MnCo (Pm-3m) (+4.5% uniaxial strain along [001]) was studied in GGA-PBEsol, where its magnetic moment equals 2.0 Bohr magnetons per atom. Within HISS, Sr2Pd3CuBi4 (P-4m2) (-1.6% uniaxial strain along [100]) (remark: doubtful) is found to have an elastic strain energy of 0.523 meV atom⁻¹.